First-principles data

When Mn<sub>2</sub>SeO<sub>6</sub> (space group No. 136) is calculated with PBE+U, the net spin moment is 0.9 μB/atom.